At the PBEsol level, GaScN2 [P-4m2] (uniaxial strain ∥ [100]: +1.5%) shows a hole mass (harmonic mean over directions) of 1.287 m_e, an energy relative to the unstrained cell of 1.643 meV/atom and a uniaxial stress, positive in tension of 2.731 GPa.
At the PBEsol level, Ga2ScYO6 [P-3m1] ((10-10)-plane biaxial strain: +3%, cell clamped out of plane) shows a hole mass (harmonic mean over directions) of 1.191 m_e, an energy relative to the unstrained cell of 24.27 meV/atom and a mean in-plane stress, positive in tension of 10.82 GPa.
At the PBEsol level, W2MoO9 [P-3m1] (+1.6% uniaxial strain along [0001], other dimensions held) (remark: doubtful: the gap is so narrow that the bands may be inverted) shows a hole mass (harmonic mean over directions) of 1.705 m_e.
At the PBE level, Ge2SnTiO6 [P4/mmm] shows a hole mass (harmonic mean over directions) of 1.468 m_e.
According to PBE+D3(BJ), K3CsCl4 [R-3m] has a hole mass (harmonic mean over directions) of 1.845 m_e.
According to PBEsol, Al4CdMgO8 [F-43m] (using the MgZnAl4O8 cell parameters) (remark: doubtful) has a hole mass (harmonic mean over directions) of 1.109 m_e.
At the PBE level, YSc2AlN4 [I4/mmm] shows a hole mass (harmonic mean over directions) of 0.381 m_e.
According to PBEsol, InCsO2 [P63/mmc] has a hole mass (harmonic mean over directions) of 0.832 m_e.